compound & symmetry & system & functional & remark & specific surface energy [J/m^2] \\
\hline
intermetallic PrNi2Bi2(110) surface & P4/nmm & without spin polarization & r2SCAN+rVV10 & - & 1.02 \\
CaLaCrTiO6 & Pc & (10-1) surface & r2SCAN+U & - & 1.51 \\
LaGeS3(100) surface & P21/c & - & r2SCAN meta-GGA & - & 0.42 \\
magnesium mercury cadmium sulfide (Mg2HgCdS4) & I-42m & (101) face & r2SCAN meta-GGA & - & 0.66 \\
CdSnGeSbP & P1 & (01-2) surface & r2SCAN meta-GGA & - & 0.45 \\
potassium cadmium scandium telluride (KCdScTe3) & Cmcm & (010) face & r2SCAN+rVV10 & - & 0.30 \\
niobium gallium antimonide (Nb5GaSb2) & I4/mcm & (101) face & r2SCAN meta-GGA & - & 1.70 \\
zinc indium tin oxide (ZnIn2SnO6) & R3 & (0001) face & r2SCAN meta-GGA & may be polar & 1.18 \\